First-principles data

According to r2SCAN+rVV10, the reaction HfCp(NMe2)3 → Hf(C5H5)(NMe2)2* + NMe2* (HfCp(NMe2)3 = (cyclopentadienyl)tris(dimethylamido)hafnium) on Ru(0001) precovered with one monolayer of H in threefold fcc hollows (1.01 nm² cell) (remark: not checked against measurements) has a ΔE$_{rxn}$ (separated reactants → adsorbed products) of -0.23 eV. According to optB88-vdW//r2SCAN+rVV10, the reaction OctSH → C8H17S* + H* (by S-H scission; OctSH = 1-octanethiol) on amorphous HfO$_2$ film surface with an areal OH density of 6.7/nm² (2.39 nm² cell) (remark: not checked against measurements; one patch of a glass that a learned potential made; the product is barely a minimum) has a ΔE$_{rxn}$ (separated reactants → adsorbed products) of -1.24 eV. According to transition-state theory on optB88-vdW//r2SCAN+rVV10, dicarbonyl(cyclopentadienyl)cobalt adsorbed on a full inhibitor layer of aniline (bound by aniline → C6H6N* + ½ H2; 5.4 per nm²) on clean copper (111) surface (1.48 nm² cell, gas at 10 Pa) (remark: not checked against measurements; with estimated vibrations) has a log₁₀ of the equilibrium fractional surface coverage of the undissociated molecule at 250 °C, reactions excluded of -8.9. At the optB88-vdW//r2SCAN+rVV10 level, the reaction Mo(CO)6 → Mo(CO)5* + CO* at a full inhibitor layer of pyridine (bound by pyridine → C5H4N* + ½ H2; 4.5 per nm²) on bare TiN(100) (1.78 nm² cell) (remark: not checked against measurements; from a constrained structure, not a true saddle; its electronic state is in doubt; the inhibitors move aside, over an unknown barrier) shows an E$_a$ from the adsorbed state of 4.42 eV. According to transition-state theory on rev-vdW-DF2//r2SCAN+rVV10, H2 adsorbed on a-SiO$_2$ (4.1 OH/nm²) bearing O-Co(CO)$_2$* formed by O-H* + CpCo(CO)2 → O-Co(CO)$_2$* + CpH (1.45 nm² cell, gas at 10 Pa) (remark: not checked against measurements; one patch of a glass that a learned potential made; the precursor's own reaction is doubtful; the slab has a lower form) has a log₁₀ of the equilibrium fractional surface coverage of the undissociated molecule at 250 °C, reactions excluded of -7.1. At the transition-state theory on rev-vdW-DF2//r2SCAN+rVV10 level, the reaction Mo(cht)(CO)3 → C10H7MoO3* + H* (by C-H scission; Mo(cht)(CO)3 = tricarbonyl(cycloheptatriene)molybdenum) at a full inhibitor layer of pyridine (bound by pyridine → C5H4N* + ½ H2; 4.7 per nm²) on bare W(110) (1.48 nm² cell, gas at 10 Pa) (remark: not checked against measurements; the inhibitors move aside, over an unknown barrier; the reference layer relaxed to a lower form; with estimated vibrations) shows a log10[k(250 °C)/s⁻¹] for the adsorbed precursor state reacting of -16.8.